{"compound": "Y3CuAl3", "space_group": "P-1", "method": "DFT (PBEsol)", "electronic DOS in a window of about ±0.4 eV centered on the Fermi energy [states/eV per atom]": 0.890}
{"compound": "SrLaRu2Ge2", "space_group": "P4mm, no. 99", "system": "Ge-site Zn (ZnGe) (site 1 of 2), 1 in 8", "method": "DFT (r2SCAN)", "electronic DOS in a window of about ±0.4 eV centered on the Fermi energy [states/eV per atom]": 0.574}
{"compound": "PtPd3In4", "space_group": "R3, no. 146", "system": "neutral Pd antisite on the In site (PdIn) (next to 6 In, 6 Pd and 1 Pt), 32-atom cell", "method": "mTASK", "electronic DOS in a window of about ±0.4 eV centered on the Fermi energy [states/eV per atom]": 0.355}
{"compound": "Pd2SbTe3", "space_group": "P-3, no. 147", "system": "neutral Te antisite on the Pd site (TePd) (next to 2 Sb and 4 Te), 36-atom cell", "method": "DFT (PBEsol)", "electronic DOS in a window of about ±0.4 eV centered on the Fermi energy [states/eV per atom]": 0.485}
{"compound": "BaZn2GeSi", "space_group": "I4mm, no. 107", "method": "hybrid DFT (HSE06)", "electronic DOS in a window of about ±0.4 eV centered on the Fermi energy [states/eV per atom]": 0.141}
{"compound": "FeB-type TiSi", "space_group": "Pnma", "system": "Mg substituting for Si, 6.25% Mg", "method": "DFT (PBEsol)", "electronic DOS in a window of about ±0.4 eV centered on the Fermi energy [states/eV per atom]": 0.473}
{"compound": "LaAg2CdIn", "space_group": "P4/mmm", "method": "DFT (PBEsol)", "electronic DOS in a window of about ±0.4 eV centered on the Fermi energy [states/eV per atom]": 0.689}
{"compound": "Ag3Sn", "space_group": "I4/mmm, no. 139", "system": "neutral missing Sn atom (VSn), 32-atom cell", "method": "hybrid DFT (HSE06)", "electronic DOS in a window of about ±0.4 eV centered on the Fermi energy [states/eV per atom]": 0.226}
{"compound": "CuZn8", "space_group": "I4/mmm, no. 139", "method": "DFT (r2SCAN)", "electronic DOS in a window of about ±0.4 eV centered on the Fermi energy [states/eV per atom]": 0.294}
{"compound": "LaY3Ni8", "space_group": "Cm, no. 8", "system": "neutral missing Ni atom (VNi) (site 3 of 4), 36-atom cell", "method": "DFT (PBEsol)", "electronic DOS in a window of about ±0.4 eV centered on the Fermi energy [states/eV per atom]": 0.668}
{"compound": "Mg2RuCoSb2", "space_group": "C2/c, no. 15", "method": "hybrid DFT (HSE06)", "electronic DOS in a window of about ±0.4 eV centered on the Fermi energy [states/eV per atom]": 0.385, "spin polarisation near the Fermi level [%]": -5.99, "maximum site-projected spin moment [μB]": 1.237}
{"compound": "AuGa", "space_group": "Pnma", "system": "Si substituting for Ga, 25% Si", "method": "AM05", "electronic DOS in a window of about ±0.4 eV centered on the Fermi energy [states/eV per atom]": 0.291}
{"compound": "Zr2PdNi3Al2", "space_group": "P3m1", "system": "Ge substituting for Al (next to 3 Ni and 3 Pd), 1 in 8", "method": "r2SCAN+SOC", "electronic DOS in a window of about ±0.4 eV centered on the Fermi energy [states/eV per atom]": 0.549}
{"compound": "Pd2AuSi4", "space_group": "R-3m", "system": "Al substituting for Si (7-fold site), 1 in 28", "method": "AM05", "electronic DOS in a window of about ±0.4 eV centered on the Fermi energy [states/eV per atom]": 0.318}
{"compound": "In4S3Se2Te", "space_group": "Cm, no. 8", "method": "DFT (LDA)", "electronic DOS in a window of about ±0.4 eV centered on the Fermi energy [states/eV per atom]": 0.081}
{"compound": "BaYMn4P4", "space_group": "P4/mmm, no. 123", "method": "HSEsol", "electronic DOS in a window of about ±0.4 eV centered on the Fermi energy [states/eV per atom]": 0.394, "spin polarisation near the Fermi level [%]": -20.41, "maximum site-projected spin moment [μB]": 3.497}
{"compound": "A15 V3Si", "space_group": "Pm-3n", "system": "Be substituting for Si, 1 in 8", "method": "DFT (r2SCAN)", "electronic DOS in a window of about ±0.4 eV centered on the Fermi energy [states/eV per atom]": 1.218}
{"compound": "YZr2Zn9", "space_group": "C2/m", "system": "Hf substituting for Zr, 1 in 6", "method": "DFT (PBEsol)", "electronic DOS in a window of about ±0.4 eV centered on the Fermi energy [states/eV per atom]": 0.665}
{"compound": "Ru5Co", "space_group": "R32, no. 155", "system": "neutral missing Ru atom (VRu) (next to 2 Co and 10 Ru), 24-atom cell", "method": "DFT (LDA)", "electronic DOS in a window of about ±0.4 eV centered on the Fermi energy [states/eV per atom]": 1.064, "maximum site-projected spin moment [μB]": 0.002}
{"compound": "In2SbSe", "space_group": "P4/mmm, no. 123", "system": "In-site Bi (BiIn) (next to 2 Sb and 4 Se), 1 in 16", "method": "DFT (r2SCAN)", "electronic DOS in a window of about ±0.4 eV centered on the Fermi energy [states/eV per atom]": 0.303}
{"compound": "In6GaN2As5", "space_group": "Cm, no. 8", "system": "In-site Ti (TiIn) (site 2 of 6), 1 in 18", "method": "BEEF-vdW", "electronic DOS in a window of about ±0.4 eV centered on the Fermi energy [states/eV per atom]": 0.155, "spin polarisation near the Fermi level [%]": 13.17, "net spin magnetization integrated over the cell [μB]": 0.234, "maximum site-projected spin moment [μB]": 0.205}
{"compound": "Nb3Au2", "space_group": "I4/mmm, no. 139", "system": "Au-site Ag (AgAu), 1 in 10", "method": "DFT (PBEsol)", "electronic DOS in a window of about ±0.4 eV centered on the Fermi energy [states/eV per atom]": 0.649}
{"compound": "Au2Cu2Sn3Bi", "space_group": "P3m1, no. 156", "system": "neutral Cu antisite on the Au site (CuAu) (next to 3 Bi, 2 Cu and 3 Sn), 32-atom cell", "method": "r2SCAN+rVV10", "electronic DOS in a window of about ±0.4 eV centered on the Fermi energy [states/eV per atom]": 0.399}
{"compound": "TaW3Mo2", "space_group": "P4/mmm, no. 123", "method": "hybrid DFT (HSE06)", "electronic DOS in a window of about ±0.4 eV centered on the Fermi energy [states/eV per atom]": 0.357}